Simulation summary

Ba2Bi2S7 (space group No. 74) was studied in DFT-r2SCAN, where its ΔH_f equals -0.87 eV atom⁻¹.

Within vdW-DF-cx, Sb8SeS5Te6 (space group No. 6) (remark: doubtful: it includes the strain energy of another functional's geometry) is found to have a ΔH_f of -0.27 eV atom⁻¹.

Cd3Y3AgCuZn (space group P-6) was studied in DFT-PBEsol, where its ΔH_f equals -0.37 eV atom⁻¹.

Within MACE-MPA-0 (machine-learned potential), HfZrSeO5 (space group No. 6) (remark: doubtful: it includes the strain energy of another functional's geometry) is found to have a ΔH_f of -2.37 eV atom⁻¹.

KLaAs (space group No. 44) was studied in DFT-r2SCAN, where its ΔH_f equals -0.76 eV atom⁻¹.

Ta6O (space group C2/m) was studied in SevenNet-l3i5 (machine-learned potential), where its ΔH_f equals -0.27 eV atom⁻¹.

PdTe2O6F2 (space group No. 147) was studied in rev-vdW-DF2, where its ΔH_f equals -0.91 eV atom⁻¹.

HfPtGe (space group No. 189) was studied in SCAN, where its ΔH_f equals -1.05 eV atom⁻¹.